- InGaZnO4 in the amorphous phase, O atom (neighbours Ga at 1.83 Å (which has 4 O), Zn at 1.93 Å (3 O), Zn at 2.01 Å (4 O); 3.04 Å from the defect) at interstitial H (charge -1; as H on metal; nearest metals Zn at 1.7 Å, Zn at 1.7 Å, Ga at 2.8 Å, Zn at 3.4 Å and Ga at 3.5 Å): LAK ΔSCF on r²SCAN geometries (remark: not checked against measurements; a learned potential made the glass; usually not the lowest form at this charge; includes a lasting rearrangement of the glass; without the cell's charged background, about 0.2 eV higher per unit of positive charge) O 1s core-level binding energy shift relative to the O average in the defect-free film -0.29 eV